1. reaction Ru(EtCp)(dmpd)* + H* → Ru(EtCp)* + Hdmpd* on Ru(0001), Hdmpd: 2,4-dimethyl-1,3-pentadiene, dmpd: 2,4-dimethylpentadienyl: harmonic transition-state theory on optB88-vdW//rev-vdW-DF2 (remark: the same calculation in rev-vdW-DF2 missed its lab check on barriers; the path may rise further; only an estimate, as no saddle converged) log10 kb (s⁻¹ per site, unit coverages) at 300 °C -15.9
2. a-InGaZnO4 cooled at a rate of 3 × 10¹² K/s, O atom (bonded to 1 Ga and 2 Zn at 1.83 to 1.95 Å) (the higher in coupling of 2 such), undefected host, quenched structure no. 2: HSE06 on r2SCAN geometries (remark: such values missed their lab check; a learned potential made the glass) ¹⁷O quadrupole coupling constant (C_Q) 5.01 MHz
3. amorphous SiO2 with 4.1 OH per nm², W atom (in C8H18N2W; bonded to 2 N, and to 2 O of the surface) of the adsorbed product of the step O-H* + O-W(NtBu)2(NMe2)* → (O)2W(NtBu)2* + HNMe2 (earlier: W(NtBu)2(NMe2)2 binds at O-H and loses NMe2 as HNMe2), coverage 0.69 per nm²: r2SCAN on r2SCAN+rVV10 geometries (remark: one small patch, and a learned potential made the glass; the surface is metastable, as it has a lower form; the product may have lower forms) Q_Bader of W (ground state) 2.53 e, Bader charge on W in the core-hole state, including the charge of the hole 2.33 e, adsorbate Bader electron gain in the core-hole state (overstates charge transfer) 0.33
4. CHC adsorbed on Ru/Si-terminated CsCl-type RuSi(110): rev-vdW-DF2 (remark: this method missed its lab check) E_f (vs. CH4(g), H2(g)) 3.24 eV